| Crystal | Theory | Remark | Result |
|---|---|---|---|
| Ge/Si0.0625Ge0.8125Sn0.125 on Ge(001) | HSE06+SOC | - | CBO (Si0.0625Ge0.8125Sn0.125 relative to Ge) -0.0367 eV; VBO (Ge relative to Si0.0625Ge0.8125Sn0.125) -0.193 eV; theoretical bandgap of Ge 0.716 eV; theoretical bandgap of Si0.0625Ge0.8125Sn0.125 0.486 eV |
| InxGa1−xAs (x = 0.3125)/In0.1875Al0.8125As0.125P0.875 heterojunction, strained to In0.25Ga0.75As (001) | HSE06+SOC | - | CBO (In0.1875Al0.8125As0.125P0.875 relative to In0.3125Ga0.6875As) 0.309 eV; VBO (In0.3125Ga0.6875As relative to In0.1875Al0.8125As0.125P0.875) 0.696 eV; theoretical bandgap of In0.3125Ga0.6875As 0.809 eV; theoretical bandgap of In0.1875Al0.8125As0.125P0.875 1.81 eV |
| InxGa1−xAs (x = 0.5625)/Al0.625Ga0.375As0.4375Sb0.5625 heterojunction, strained to InP (001) | HSE06+SOC | - | CBO (Al0.625Ga0.375As0.4375Sb0.5625 relative to In0.5625Ga0.4375As) 1.08 eV; VBO (In0.5625Ga0.4375As relative to Al0.625Ga0.375As0.4375Sb0.5625) -0.197 eV; theoretical bandgap of In0.5625Ga0.4375As 0.601 eV; theoretical bandgap of Al0.625Ga0.375As0.4375Sb0.5625 1.49 eV |
| In0.25Ga0.75As0.1875Sb0.8125/AlAs1−xSbx (x = 0.5) heterojunction, strained to In0.625Al0.375As (001) | HSE06+SOC | - | CBO (AlAs0.5Sb0.5 relative to In0.25Ga0.75As0.1875Sb0.8125) 0.309 eV; VBO (In0.25Ga0.75As0.1875Sb0.8125 relative to AlAs0.5Sb0.5) 0.836 eV; theoretical bandgap of In0.25Ga0.75As0.1875Sb0.8125 0.405 eV; theoretical bandgap of AlAs0.5Sb0.5 1.55 eV |
| NaTaO3/AgTaO3 on SrTiO3(001) | a dielectric-dependent hybrid+SOC | this method failed a lab check: barrier for electrons | CBO (AgTaO3 relative to NaTaO3) -0.253 eV |
| β-(AlxGa1−x)2O3 (x = 0.125)/β-(AlxGa1−x)2O3 (x = 0.75) heterojunction, strained to β-Al0.25Ga1.75O3 (010) | a dielectric-dependent hybrid+SOC | - | CBO (β-Al1.5Ga0.5O3 relative to β-Al0.25Ga1.75O3) 1.22 eV; theoretical bandgap of β-Al0.25Ga1.75O3 5.31 eV; theoretical bandgap of β-Al1.5Ga0.5O3 6.71 eV |
| InxGa1−xAs (x = 0.875)/In0.3125Al0.625Ga0.0625As0.5Sb0.5 heterojunction, strained to In0.375Al0.625As (001) | HSE06+SOC | - | CBO (In0.3125Al0.625Ga0.0625As0.5Sb0.5 relative to In0.875Ga0.125As) 1.10 eV; VBO (In0.875Ga0.125As relative to In0.3125Al0.625Ga0.0625As0.5Sb0.5) -0.177 eV; theoretical bandgap of In0.875Ga0.125As 0.376 eV; theoretical bandgap of In0.3125Al0.625Ga0.0625As0.5Sb0.5 1.29 eV |
| ZnTe/InAs1−xPx (x = 0.5) heterojunction, strained to GaSb (110) | HSE06+SOC | this method failed a lab check: barrier for electrons | CBO (InAs0.5P0.5 relative to ZnTe) -1.43 eV |